First-principles data

- In4TeSeS2 (P3m1), +3% biaxial strain in the (0001) plane: PBE+D3(BJ) out-of-plane strain normal to (0001) -2.619 %
- Ge₂Sc₂Te₅ (P3̄m1), ε_biax = -2.4% in the (0001) plane: rVV10 out-of-plane strain normal to (0001) 1.781 %
- rhombohedral LaGaO3 (R-3c), -1.2% biaxial strain in the (0001) plane: PBE out-of-plane strain normal to (0001) 0.802 %
- ZrTiN2 (R-3m), -0.8% biaxial strain in the (0001) plane: PBEsol out-of-plane strain normal to (0001) 0.690 %
- Mo₃VS₄Se₄ (P3m1), ε_biax = +0.5% in the (0001) plane: PBE+D3(BJ) out-of-plane strain normal to (0001) -0.190 %
- InGaSeTe (P6̄m2), ε_biax = +1% in the (0001) plane: PBE+D3(BJ) out-of-plane strain normal to (0001) -0.649 %
- Ti₃TaCo₁₂ (R3̄m), ε_biax = -1.2% in the (0001) plane: LDA out-of-plane strain normal to (0001) 0.635 %
- hexagonal GST147, ε_biax = -2% in the (0001) plane: rev-vdW-DF2 out-of-plane strain normal to (0001) 2.229 %
- HfPtSe₃Te (P3m1), ε_biax = -1% in the (0001) plane: PBE+D3(BJ) out-of-plane strain normal to (0001) 0.870 %
- GaAlN₂ (P3m1), ε_biax = +2.25% in the (0001) plane: PBE out-of-plane strain normal to (0001) -1.056 %
- KNaI₂ (R3̄m), ε_biax = +3% in the (0001) plane: PBEsol out-of-plane strain normal to (0001) -3.100 %
- CuPt-type InAlP₂, ε_biax = -3.6% in the (0001) plane: PBEsol out-of-plane strain normal to (0001) 2.222 %